Calculations on BeAl4B7 (#187) (spin-orbit: if heavy) with r2SCAN meta-GGA yield an ω_log of 46.9 meV, a clean-limit London penetration depth (r2SCAN, with any spin-orbit correction) of 29 nm, a clean-limit coherence length (r2SCAN, with any SOC correction) of 3085 nm and a product λ⟨ω²⟩ of EPC constant and mean square phonon frequency in r2SCAN, with any SOC correction of 1437 meV².
With r2SCAN meta-GGA, we obtain for V2Cr2SiB6 (#65) an ω_log of 43.4 meV and a λ⟨ω²⟩ (r2SCAN) of 684 meV².
Calculations on Ti2NbC2N (Immm) (spin-orbit: if heavy) with r2SCAN meta-GGA yield an ω_log of 37.4 meV, a clean-limit London penetration depth (r2SCAN, with any spin-orbit correction) of 40 nm, a clean-limit coherence length (r2SCAN, with any SOC correction) of 227 nm, a r2SCAN Fermi-surface spread of the superconducting gap Δk, including any spin-orbit correction of 64 % and a product λ⟨ω²⟩ of EPC constant and mean square phonon frequency in r2SCAN, with any SOC correction of 1149 meV².
Calculations on pentaniobium trisilicide (#140) (spin-orbit: if heavy) with r2SCAN meta-GGA yield an ω_log of 24.0 meV and a product λ⟨ω²⟩ of EPC constant and mean square phonon frequency in r2SCAN, with any SOC correction of 229 meV².
With r2SCAN meta-GGA, we obtain for molybdenum diboride (#166) (spin-orbit: if heavy) an ω_log of 37.8 meV and a product λ⟨ω²⟩ of EPC constant and mean square phonon frequency in r2SCAN, with any SOC correction of 436 meV².
Calculations on HfNb6Mo5 (P3m1) with GGA-PBEsol yield an ω_log of 18.2 meV, a defect-free London length λL of 38 nm, a superconducting coherence length in the clean limit of 378 nm, a spread of SC gap Δ(k) over the FS of 31 % and a product λ⟨ω²⟩ of EPC constant and mean square phonon frequency of 217 meV².
Calculations on AcCd2 (Imma) with r2SCAN meta-GGA yield an ω_log of 6.8 meV, an intrinsic London penetration depth calculated with r²SCAN of 75 nm, a ξ_clean (r²SCAN) of 153 nm, a relative spread of the superconducting gap Δk across the Fermi surface in r2SCAN of 34 % and a λ⟨ω²⟩ (r2SCAN) of 45 meV².
Calculations on lutetium nickel borocarbide (#139) with GGA-PBEsol yield an ω_log of 23.7 meV, a defect-free London length λL of 57 nm, a superconducting coherence length in the clean limit of 28 nm, a spread of SC gap Δ(k) over the FS of 97 % and a product λ⟨ω²⟩ of EPC constant and mean square phonon frequency of 1225 meV².
Calculations on LiNi4H5 (#87) (spin-orbit: if heavy) with r2SCAN meta-GGA yield an ω_log of 42.1 meV, a clean-limit London penetration depth (r2SCAN, with any spin-orbit correction) of 55 nm, a clean-limit coherence length (r2SCAN, with any SOC correction) of 170 nm, a r2SCAN Fermi-surface spread of the superconducting gap Δk, including any spin-orbit correction of 63 % and a product λ⟨ω²⟩ of EPC constant and mean square phonon frequency in r2SCAN, with any SOC correction of 2060 meV².
Calculations on Li5RhN4 (#83) with GGA-PBEsol yield an ω_log of 19.1 meV, a defect-free London length λL of 63 nm, a superconducting coherence length in the clean limit of 111 nm, a spread of SC gap Δ(k) over the FS of 105 % and a product λ⟨ω²⟩ of EPC constant and mean square phonon frequency of 826 meV².
Calculations on NiRuBe2 (#225) (spin-orbit: if heavy) with r2SCAN meta-GGA yield an ω_log of 20.0 meV, a clean-limit London penetration depth (r2SCAN, with any spin-orbit correction) of 32 nm, a clean-limit coherence length (r2SCAN, with any SOC correction) of 466 nm, a r2SCAN Fermi-surface spread of the superconducting gap Δk, including any spin-orbit correction of 74 % and a product λ⟨ω²⟩ of EPC constant and mean square phonon frequency in r2SCAN, with any SOC correction of 437 meV².
With r2SCAN meta-GGA, we obtain for rocksalt vanadium(IV) carbide (#225) (spin-orbit: if heavy) an ω_log of 28.1 meV, a clean-limit London penetration depth (r2SCAN, with any spin-orbit correction) of 44 nm, a clean-limit coherence length (r2SCAN, with any SOC correction) of 18 nm, a r2SCAN Fermi-surface spread of the superconducting gap Δk, including any spin-orbit correction of 60 % and a product λ⟨ω²⟩ of EPC constant and mean square phonon frequency in r2SCAN, with any SOC correction of 1402 meV².
With r2SCAN meta-GGA, we obtain for aluminium diboride (#191) (spin-orbit: if heavy) an ω_log of 47.2 meV, a clean-limit London penetration depth (r2SCAN, with any spin-orbit correction) of 26 nm, a clean-limit coherence length (r2SCAN, with any SOC correction) of 520 nm, a r2SCAN Fermi-surface spread of the superconducting gap Δk, including any spin-orbit correction of 99 % and a product λ⟨ω²⟩ of EPC constant and mean square phonon frequency in r2SCAN, with any SOC correction of 1621 meV².
With r2SCAN meta-GGA, we obtain for TiV2C3 (#164) (spin-orbit: if heavy) an ω_log of 32.1 meV, a clean-limit London penetration depth (r2SCAN, with any spin-orbit correction) of 63 nm, a clean-limit coherence length (r2SCAN, with any SOC correction) of 21 nm, a r2SCAN Fermi-surface spread of the superconducting gap Δk, including any spin-orbit correction of 39 % and a product λ⟨ω²⟩ of EPC constant and mean square phonon frequency in r2SCAN, with any SOC correction of 1430 meV².
With r2SCAN meta-GGA, we obtain for CrAlB (#63) (spin-orbit: if heavy) an ω_log of 41.1 meV and a product λ⟨ω²⟩ of EPC constant and mean square phonon frequency in r2SCAN, with any SOC correction of 298 meV².
Calculations on rock-salt ScS (Fm-3m) with GGA-PBEsol yield an ω_log of 18.3 meV, a defect-free London length λL of 38 nm, a superconducting coherence length in the clean limit of 107 nm, a spread of SC gap Δ(k) over the FS of 57 % and a product λ⟨ω²⟩ of EPC constant and mean square phonon frequency of 326 meV².
Calculations on TiVAl4B12 (#183) with r2SCAN meta-GGA yield an ω_log of 47.4 meV, an intrinsic London penetration depth calculated with r²SCAN of 54 nm, a ξ_clean (r²SCAN) of 74 nm, a relative spread of the superconducting gap Δk across the Fermi surface in r2SCAN of 95 % and a λ⟨ω²⟩ (r2SCAN) of 2298 meV².
With GGA-PBEsol, we obtain for Mo3Tc2Si3 (#87) an ω_log of 17.4 meV, a defect-free London length λL of 103 nm, a superconducting coherence length in the clean limit of 8 nm, a spread of SC gap Δ(k) over the FS of 39 % and a product λ⟨ω²⟩ of EPC constant and mean square phonon frequency of 485 meV².
With GGA-PBEsol, we obtain for LiInGa2 (#123) an ω_log of 10.0 meV, a defect-free London length λL of 28 nm, a superconducting coherence length in the clean limit of 219 nm, a spread of SC gap Δ(k) over the FS of 33 % and a product λ⟨ω²⟩ of EPC constant and mean square phonon frequency of 150 meV².
With r2SCAN meta-GGA, we obtain for Ca2BeSi3 (P6/mmm) (spin-orbit: if heavy) an ω_log of 21.3 meV, a clean-limit London penetration depth (r2SCAN, with any spin-orbit correction) of 71 nm, a clean-limit coherence length (r2SCAN, with any SOC correction) of 374 nm, a r2SCAN Fermi-surface spread of the superconducting gap Δk, including any spin-orbit correction of 116 % and a product λ⟨ω²⟩ of EPC constant and mean square phonon frequency in r2SCAN, with any SOC correction of 358 meV².
Calculations on Ca4Ta3NbN8 (#166) with GGA-PBEsol yield an ω_log of 23.6 meV, a defect-free London length λL of 54 nm, a superconducting coherence length in the clean limit of 34 nm, a spread of SC gap Δ(k) over the FS of 29 % and a product λ⟨ω²⟩ of EPC constant and mean square phonon frequency of 1211 meV².
With r2SCAN meta-GGA, we obtain for Pd3Te4 (#227) an ω_log of 10.4 meV, an intrinsic London penetration depth calculated with r²SCAN of 65 nm, a ξ_clean (r²SCAN) of 1143 nm and a λ⟨ω²⟩ (r2SCAN) of 80 meV².
With GGA-PBEsol, we obtain for WMo3Re4 (#25) an ω_log of 13.8 meV, a defect-free London length λL of 58 nm, a superconducting coherence length in the clean limit of 13 nm, a spread of SC gap Δ(k) over the FS of 29 % and a product λ⟨ω²⟩ of EPC constant and mean square phonon frequency of 378 meV².
Calculations on YZr2N3 (#139) with GGA-PBEsol yield an ω_log of 32.1 meV, a defect-free London length λL of 39 nm, a superconducting coherence length in the clean limit of 150 nm, a spread of SC gap Δ(k) over the FS of 34 % and a product λ⟨ω²⟩ of EPC constant and mean square phonon frequency of 937 meV².